Compound & Method & Remark & log10 of the high-pressure-limit rate constant in s⁻¹ at 200 °C & log10 of the high-pressure-limit rate constant in s⁻¹ at 300 °C & log10 of the high-pressure-limit rate constant in s⁻¹ at 400 °C \\
\hline
gas-phase reaction SnH3(tBu) → SnH2 + isobutane & transition-state theory on ωB97M(2)//PBE0-D3(BJ) & not checked against measurements & -11.5 & -7.0 & -3.9 \\
gas-phase reaction Sn(OiPr)2 → SnH(OiPr) + Me2CO & transition-state theory on ωB97M(2)//PBE0-D3(BJ) & not checked against measurements; the saddle lies below the separated products & 0.1 & 2.4 & 4.1 \\
gas-phase reaction InH2(NEt2) → InH2(NHEt) + C2H4 & transition-state theory on PBE0-D3(BJ) & not checked against measurements & -15.5 & -10.4 & -6.9 \\
gas-phase reaction Sr(OtBu)2 → Sr(OH)(OtBu) + Me2C=CH2 & transition-state theory on r2SCAN-D4//PBE0-D3(BJ) & not checked against measurements & -14.6 & -9.8 & -6.3 \\
gas-phase reaction SiH3(OtBu) → SiH3(OH) + Me2C=CH2 & transition-state theory on r2SCAN-D4//PBE0-D3(BJ) & not checked against measurements & -9.3 & -5.3 & -2.5 \\
gas-phase reaction InCl2(NiPr2) → InCl2(NHiPr) + propene & transition-state theory on ωB97M(2)//PBE0-D3(BJ) & not checked against measurements & -17.0 & -11.7 & -8.0 \\
the gas-phase reaction TaH(OMe)4 → Ta(OMe)3 + MeOH & transition-state theory on ωB97M-V//PBE0-D3(BJ) & not checked against measurements; the saddle lies below the separated products & -12.3 & -7.8 & -4.6 \\
gas-phase reaction BH2(nPr) → BH3 + propene & transition-state theory on ωB97M-V & not checked against measurements; the saddle lies below the separated products & 2.9 & 5.2 & 6.3 \\
the gas-phase reaction Nb(NEt2)5 → Nb(NHEt)(NEt2)4 + C2H4 & transition-state theory on ωB97M(2)//PBE0-D3(BJ) & not checked against measurements & -16.6 & -11.3 & -7.6 \\
gas-phase reaction ZnH(CF3) → Zn + CHF3 & transition-state theory on r2SCAN-D4//PBE0-D3(BJ) & not checked against measurements; the program warned about an electronic state & -17.8 & -12.2 & -8.2 \\
gas-phase reaction BCl2(NHEt) → BCl2(NH2) + C2H4 & transition-state theory on ωB97M-V//PBE0-D3(BJ) & not checked against measurements & -24.7 & -18.0 & -13.2 \\
the gas-phase reaction Bi(NEt2)3 → BiH(NEt2)2 + EtN=CHMe & transition-state theory on ωB97M-V//PBE0-D3(BJ) & not checked against measurements & -11.1 & -6.8 & -3.8 \\
gas-phase reaction TaF4(OtBu) → TaF4(OH) + Me2C=CH2 & transition-state theory on ωB97M-V//PBE0-D3(BJ) & not checked against measurements & -2.2 & 0.7 & 2.7 \\
the gas-phase reaction ZnH(NEt2) → ZnH(NHEt) + C2H4 & transition-state theory on CCSD(T)//PBE0-D3(BJ) & not checked against measurements & -16.3 & -11.1 & -7.3 \\
gas-phase reaction V(OtBu)4 → V(OH)(OtBu)3 + Me2C=CH2 & transition-state theory on r2SCAN-D4//ωB97M-V & not checked against measurements & -6.8 & -3.0 & -0.4 \\
the gas-phase reaction TeH(SH) → Te + H2S & transition-state theory on CCSD(T)//PBE0-D3(BJ) & not checked against measurements; the products need a change of spin & -2.3 & 0.4 & 2.3 \\
gas-phase reaction Hf(NiPr2)(OMe)3 → HfH(OMe)3 + iPrN=CMe2 & transition-state theory on ωB97M-V//PBE0-D3(BJ) & not checked against measurements; the saddle lies below the separated products & -5.4 & -2.2 & 0.1 \\
gas-phase reaction TeHPh → Te + C6H6 & transition-state theory on CCSD(T)//PBE0-D3(BJ) & not checked against measurements; the products need a change of spin & -2.2 & 0.5 & 2.3 \\
gas-phase reaction PH2(NH2) → PH + NH3 & transition-state theory on ωB97M-V//PBE0-D3(BJ) & not checked against measurements; the products need a change of spin & -13.6 & -8.9 & -5.6 \\
gas-phase reaction SnMe3(NEtMe) → SnHMe3 + MeN=CHMe & transition-state theory on PBE0-D3(BJ) & not checked against measurements & -13.1 & -8.5 & -5.2 \\
gas-phase reaction RuHI2 → RuI + HI & transition-state theory on ωB97M(2)//PBE0-D3(BJ) & not checked against measurements; the saddle lies below the separated products; spin-orbit coupling is treated only roughly & -7.2 & -3.1 & -0.2 \\
the gas-phase reaction Mg(tBu)2 → MgH(tBu) + Me2C=CH2 & transition-state theory on ωB97M-V//PBE0-D3(BJ) & not checked against measurements & -1.4 & 1.3 & 3.3 \\
gas-phase reaction Cu(NEt2) → Cu(NHEt) + C2H4 & transition-state theory on ωB97M-V//PBE0-D3(BJ) & not checked against measurements; the program warned about an electronic state & -13.0 & -8.3 & -5.0 \\
gas-phase reaction InH2(CF3) → InH + CHF3 & transition-state theory on r2SCAN-D4//PBE0-D3(BJ) & not checked against measurements & -8.1 & -4.3 & -1.7 \\
gas-phase reaction Pb(NEtMe)4 → Pb(NHMe)(NEtMe)3 + C2H4 & transition-state theory on r2SCAN-D4//PBE0-D3(BJ) & not checked against measurements & -10.0 & -5.9 & -3.0 \\
gas-phase reaction MoH(NMe2)3 → Mo(NMe2)2 + HNMe2 & transition-state theory on ωB97M-V//PBE0-D3(BJ) & not checked against measurements; the saddle lies below the separated products; a ground state's spin is unsure; the products need a change of spin & -6.1 & -2.8 & -0.5 \\
gas-phase reaction Sb(NEt2)3 → SbH(NEt2)2 + EtN=CHMe & transition-state theory on CCSD(T)//PBE0-D3(BJ) & not checked against measurements & -14.8 & -9.9 & -6.4 \\
gas-phase reaction GeH3(NiPr2) → GeH4 + iPrN=CMe2 & transition-state theory on ωB97M(2)//PBE0-D3(BJ) & not checked against measurements & -20.7 & -14.8 & -10.6 \\
gas-phase reaction Hf(NMe2)4 → HfH(NMe2)3 + MeN=CH2 & transition-state theory on ωB97M(2)//PBE0-D3(BJ) & not checked against measurements; the saddle lies below the separated products & -7.0 & -3.5 & -1.0 \\
gas-phase reaction ZnCl(NHtBu) → ZnCl(NH2) + Me2C=CH2 & transition-state theory on PBE0-D3(BJ) & not checked against measurements & -16.1 & -11.0 & -7.4 \\
gas-phase reaction TiCl3(NHiPr) → TiHCl3 + HN=CMe2 & transition-state theory on CCSD(T)//PBE0-D3(BJ) & not checked against measurements; the saddle lies below the separated products & -6.7 & -3.2 & -0.7 \\
gas-phase reaction TaCl4(NEtMe) → TaHCl4 + MeN=CHMe & transition-state theory on ωB97M-V//PBE0-D3(BJ) & not checked against measurements; the saddle lies below the separated products & -4.5 & -1.5 & 0.7 \\